distrontium iridium tetroxide [I4/mmm], external pressure of 3 GPa by PBE => density of states N(E) averaged over approximately E_F ± 0.2 eV 0.536 states/eV per atom
ordered HfS0.5Se1.5 [P3m1] by PBE+D3(BJ) => lowest optical phonon frequency at Γ (imaginary shown as negative) 23.62 cm^-1